| compound | symmetry | functional | result |
|---|---|---|---|
| Mg2Ir3PdSi4 | P-4m2 | r²SCAN | V$_{zz}$(Mg) 1.06 ×10²¹ V/m²; EFG asymmetry parameter η at the Mg site 0.01; unsigned quadrupole coupling constant (QCC) of Mg 5.08 MHz; highest-frequency Mg NQR line 1.52 MHz; V$_{zz}$(Pd) 9.68 ×10²¹ V/m²; EFG asymmetry parameter η at the Pd site 0.00 |
| GdPSe$_{3}$S | P-1 | r2SCAN+rVV10 | V$_{zz}$(Gd) -8.14 ×10²¹ V/m²; EFG asymmetry parameter η at the Gd site 0.46; unsigned quadrupole coupling constant (QCC) of Gd 250 MHz; highest-frequency Gd NQR line 129 MHz; V$_{zz}$(P) -1.75 ×10²¹ V/m²; EFG asymmetry parameter η at the P site 0.37 |
| Ga$_{4}$Zn$_{6}$Sr | P-6m2 | r²SCAN | V$_{zz}$(Sr) -2.18 ×10²¹ V/m²; EFG asymmetry parameter η at the Sr site 0.00; unsigned quadrupole coupling constant (QCC) of Sr 16.1 MHz; highest-frequency Sr NQR line 2.68 MHz |
| C$_{8}$H$_{10}$N$_{2}$ | P2$_{1}$/c | r2SCAN+rVV10 | V$_{zz}$(N) -7.82 ×10²¹ V/m²; EFG asymmetry parameter η at the N site 0.02; unsigned quadrupole coupling constant (QCC) of N 3.86 MHz; highest-frequency N NQR line 2.92 MHz |
| ZrInNiTe$_{3}$ | P2$_{1}$/m | r2SCAN+rVV10 | V$_{zz}$(Ni) 3.72 ×10²¹ V/m²; EFG asymmetry parameter η at the Ni site 0.90; unsigned quadrupole coupling constant (QCC) of Ni 14.6 MHz; highest-frequency Ni NQR line 8.21 MHz; V$_{zz}$(In) 3.38 ×10²¹ V/m²; EFG asymmetry parameter η at the In site 0.56 |
| MnCdPbF$_{6}$ | P-31c | r2SCAN+U | V$_{zz}$(Pb) 0.42 ×10²¹ V/m²; EFG asymmetry parameter η at the Pb site 0.00; V$_{zz}$(Cd) 4.67 ×10²¹ V/m²; EFG asymmetry parameter η at the Cd site 0.00; V$_{zz}$(Mn) 1.49 ×10²¹ V/m²; EFG asymmetry parameter η at the Mn site 0.00 |
| ZnCo$_{4}$Ti$_{5}$ | P4/mmm | r²SCAN | V$_{zz}$(Zn) 0.18 ×10²¹ V/m²; EFG asymmetry parameter η at the Zn site 0.00; unsigned quadrupole coupling constant (QCC) of Zn 0.541 MHz; highest-frequency Zn NQR line 0.162 MHz |
| CrTlTe$_{2}$ | P-3m1 | r2SCAN+rVV10 | V$_{zz}$(Te) 5.61 ×10²¹ V/m²; EFG asymmetry parameter η at the Te site 0.00 |
| Y3Sb2As | I4/mmm | r2SCAN+rVV10 | V$_{zz}$(Sb) 1.05 ×10²¹ V/m²; EFG asymmetry parameter η at the Sb site 0.00; unsigned quadrupole coupling constant (QCC) of Sb 13.8 MHz; highest-frequency Sb NQR line 4.15 MHz; V$_{zz}$(As) -3.31 ×10²¹ V/m²; EFG asymmetry parameter η at the As site 0.00 |
| Cu2CdSiTe2S2 | Fmm2 | r²SCAN | V$_{zz}$(Cu) 1.68 ×10²¹ V/m²; EFG asymmetry parameter η at the Cu site 0.47; unsigned quadrupole coupling constant (QCC) of Cu 8.93 MHz; highest-frequency Cu NQR line 4.62 MHz; V$_{zz}$(Cd) 6.44 ×10²¹ V/m²; EFG asymmetry parameter η at the Cd site 0.82 |
| Zn$_{5}$Zr | P6/mmm | r²SCAN | V$_{zz}$(Zr) 3.61 ×10²¹ V/m²; EFG asymmetry parameter η at the Zr site 0.00; unsigned quadrupole coupling constant (QCC) of Zr 15.4 MHz; highest-frequency Zr NQR line 4.61 MHz |
| AgAu6Zn4 | I-42m | r²SCAN | V$_{zz}$(Ag) 4.79 ×10²¹ V/m²; EFG asymmetry parameter η at the Ag site 0.00; V$_{zz}$(Zn) 3.35 ×10²¹ V/m²; EFG asymmetry parameter η at the Zn site 0.20; unsigned quadrupole coupling constant (QCC) of Zn 9.89 MHz; highest-frequency Zn NQR line 2.94 MHz |
| PtSiS | Pbca | r²SCAN | V$_{zz}$(Si) 3.71 ×10²¹ V/m²; EFG asymmetry parameter η at the Si site 0.39; V$_{zz}$(S) 2.06 ×10²¹ V/m²; EFG asymmetry parameter η at the S site 0.73; unsigned quadrupole coupling constant (QCC) of S 3.45 MHz; highest-frequency S NQR line 1.87 MHz |
| ordered Hf$_{1.5}$Zr$_{0.5}$Si | Fmm2 | r²SCAN | V$_{zz}$(Zr) 2.96 ×10²¹ V/m²; EFG asymmetry parameter η at the Zr site 0.57; unsigned quadrupole coupling constant (QCC) of Zr 12.6 MHz; highest-frequency Zr NQR line 3.58 MHz; V$_{zz}$(Si) 4.42 ×10²¹ V/m²; EFG asymmetry parameter η at the Si site 0.02 |
| Sc4Ni2RhGa | R-3m | r²SCAN | V$_{zz}$(Ni) -0.18 ×10²¹ V/m²; EFG asymmetry parameter η at the Ni site 0.00; unsigned quadrupole coupling constant (QCC) of Ni 0.698 MHz; highest-frequency Ni NQR line 0.349 MHz; V$_{zz}$(Rh) 0.36 ×10²¹ V/m²; EFG asymmetry parameter η at the Rh site 0.00 |
| ordered Ba$_{0.5}$Sr$_{0.5}$MgIn | P-3m1 | r²SCAN | V$_{zz}$(In) 13.7 ×10²¹ V/m²; EFG asymmetry parameter η at the In site 0.00; unsigned quadrupole coupling constant (QCC) of In 255 MHz; highest-frequency In NQR line 42.5 MHz |